| Crystal | Space group | System | Method | Remark | Result |
|---|---|---|---|---|---|
| AcOH | F-43m | (110) surface, 4.1 Å film | MACE-MPA-0 (machine-learned potential) | - | surface energy γ 0.6 J m⁻² |
| SnGe3 | R3m | neutral Sn-on-Ge antisite (site 6 of 6), 32-atom cell | r2SCAN+rVV10 | - | density of states within about 0.4 eV of the Fermi energy 0.063 states/eV per atom |
| Mn2Te3 | #193 | (10-11) slab, film 4.0 angstroms in thickness | PBEsol+DMFT | - | largest long-lived d-shell local moment in the paramagnetic state 3.489 μ_B; maximum equal-time d-shell moment 3.666 μ_B |
| Sr3Ga2Sn3 | #11 | Ge dopant on a Sn site (9-fold site), 1/12 substitution | HSE06 | - | theoretical gap between the highest occupied and lowest unoccupied levels 0.000 eV |
| InGaAl5P7 | #160 | neutral P monovacancy (site 4 of 7), 42-atom supercell | EV93 | doubtful | total spin moment ms of the cell 1.002 μ_B |
| Zr8N7 | C2/m | - | r2SCAN | - | a 11.25 Å; b-axis lattice constant 6.499 Å; c-axis length 5.617 Å |
| MgZn5Se4Te2 | #157 | - | PBEsol | - | incompressibility 56 GPa |
| ZrTaSe2Te2 | P-3m1 | neutral Ta-on-Te antisite, 24-atom cell, from the pure elements | r2SCAN+D3(BJ) | - | E_f 3.2 eV |
| ZnInGa | - | (001) film, about 12 Å thick (on the ordered crystal's own axes), with Pb for the outermost Ga | r2SCAN | - | density of states within about 0.2 eV of the Fermi energy 0.363 states/eV per atom |
| Cs2CdAsH | P21/m | - | PET-OMat-S+D3(BJ) (machine-learned potential) | - | volume 34 A^3/atom |
| Ag2HgSiS2Se2 | C2 | Sb substituting for Se, 1 in 8 | HSE06 | doubtful: it includes the strain energy of another functional's geometry | substitution energy E_sub 1.7 eV |
| SrPd6Si4 | P-6m2 | - | HSE06 | - | density of states within about 0.4 eV of the Fermi energy 0.301 states/eV per atom |
| TiCoNi2Si2 | P21/m | (100) surface, 11.4 Å film | LDA | doubtful: it includes the strain energy of another functional's geometry | surface energy γ 2.3 J m⁻² |
| Sc4As3S | #65 | neutral S monovacancy, 32-atom supercell | PBEsol | - | density of states within about 0.4 eV of the Fermi energy 0.297 states/eV per atom |
| Ca3Ga2Ge4 | #12 | In dopant on a Ge site (next to 1 Ga and 2 Ge), 1/12 substitution | optB88-vdW | doubtful: it includes the strain energy of another functional's geometry | substitution energy E_sub 0.4 eV |
| HfTiSi2O8 | #6 | - | HSE06 | - | a 4.400 Å; b-axis lattice constant 2.891 Å; c-axis length 8.994 Å |
| CuAg3Cd2Ge2S4Se4 | #5 | - | HSE06 | - | volume 24 A^3/atom |
| Hf3N | P6322 | - | PET-MAD-S 1.6 (machine-learned potential) | - | ΔEf -1.1 eV/atom |
| Cu2InAlS2Se2 | #1 | Ti dopant on an In site, 1/4 substitution | vdW-DF-C09 | - | theoretical gap between the highest occupied and lowest unoccupied levels 0.060 eV |
| LaIn3Bi2 | #15 | (001) slab, film 4.6 angstroms in thickness | HSE06 | doubtful: it includes the strain energy of another functional's geometry | surface energy γ 0.4 J m⁻² |
| LaZnAl | #44 | (100) slab, film 9.2 angstroms in thickness | r2SCAN | - | average nearest-neighbor distance ⟨dNN⟩ 2.831 Å; vertical distance between the film's topmost and bottommost nuclei 7.142 Å; minimum interatomic distance 2.643 Å |
| Zn8S5Se3 | R3m | neutral Se vacancy (site 3 of 3), 48-atom cell | HSE06 | - | theoretical maximum bandgap in the neighbourhood of the Fermi energy 2.359 eV; theoretical gap between the highest occupied and lowest unoccupied levels 2.359 eV |
| IrRh2Co4 | #44 | - | r2SCAN | - | magnetic moment per atom 1.4 μB/atom |
| Sc2STe2 | Cm | sheet, 2 layers | LDA | doubtful: the k-points may have missed a band edge, or a crossing of bands | electron affinity (EA) 5.1 eV |
| CaPdMnGe2 | #119 | (100) slab, film 6.2 angstroms in thickness | MS0 | - | workfunction 3.8 eV |
| SrMg2AuGa | #107 | - | LDA | - | density of states within about 0.2 eV of the Fermi energy 0.638 states/eV per atom |
| V3Ru4Zn | R-3m | (11-20) surface, 8.4 Å film | r2SCAN | - | density of states within about 0.2 eV of the Fermi energy 0.695 states/eV per atom |
| Ti2In3 | #83 | Ta dopant on a Ti site, 1/12 substitution | mBEEF | doubtful: it includes the strain energy of another functional's geometry | substitution energy E_sub 1.0 eV |
| GaAlS3 | - | neutral S monovacancy (next to 2 Al and 1 Ga) in a sheet, 20-atom supercell, elemental reference states | MACE-MPA-0+D3(BJ) (machine-learned potential) | - | E_f 2.6 eV |
| Be2Zn3Se5 | #160 | (11-20) slab, film 7.7 angstroms in thickness | LDA | - | electron affinity (EA) 3.8 eV |
| AgCu9 | #123 | (110) slab, film 3.7 angstroms in thickness | LDA | doubtful: it includes the strain energy of another functional's geometry | surface energy γ 2.2 J m⁻² |
| YScGa | - | (100) surface slab, ≈8-Å-thick layer with the outermost Ga substituted by Cd, indices in the ordered crystal's lattice basis | SG4 | - | density of states within about 0.2 eV of the Fermi energy 1.481 states/eV per atom |